| crystal | case | functional | result |
|---|---|---|---|
| Cu2O(100) with 5.6 bridging OH per nm² (a model of copper's native oxide) | reaction Hf(MeCp)2Me(OMe) → Hf(MeCp)2(OMe)* + Me* (Hf(MeCp)2Me(OMe) = methoxo(methyl)bis(methylcyclopentadienyl)hafnium), 1.43 nm² cell | r²SCAN+rVV10 | atoms-in-molecules (AIM) charge of the reacting Cu atom at the transition state 0.63 e; atoms-in-molecules (AIM) charge of the reacting O atom at the transition state -1.23 e; atoms-in-molecules (AIM) charge of the reacting Hf atom at the transition state 2.34 e; atoms-in-molecules (AIM) charge of the reacting C atom at the transition state -0.51 e |
| bare copper(111) | reaction [C4H9S]* + MoCl5 → Cl* + [C4H9S]MoCl4 at a full inhibitor layer of butanethiol (bound by BuSH → C4H9S* + ½ H2; 6.1 per nm²), less one molecule per cell,, 1.48 nm² cell | r²SCAN+rVV10 | atoms-in-molecules (AIM) charge of the reacting Cu atom at the transition state 0.14 e; atoms-in-molecules (AIM) charge of the reacting S atom at the transition state -0.47 e; atoms-in-molecules (AIM) charge of the reacting Mo atom at the transition state 1.68 e; atoms-in-molecules (AIM) charge of the reacting Cl atom at the transition state -0.60 e |